Q: What does DFT-LDA give for AlIn2Sb3 (space group I-4m2)?
A: The elastic Debye temperature is 225.4 K.

Experiment gives W (Im-3m) a Debye temperature of 388 K (calorimetric).
Q: What does GGA-PBEsol give for W?
A: The elastic Debye temperature is 377.5 K.

Q: What does PET-MAD-S 1.6+D3(BJ) (machine-learned potential) give for ordered In0.5Ga0.25Al0.25As (space group Pmm2)?
A: The elastic Debye temperature is 280.8 K.

Q: What does GFN1-xTB (tight binding) give for C6PbSi5 (space group P3m1)?
A: The elastic Debye temperature is 708.8 K.